Simulation summary

When the (100) facet of tetragonal Pd8Au [#139] (thickness t = 8.3 Å) is calculated with GGA-PBEsol, the work function is 4.87 eV.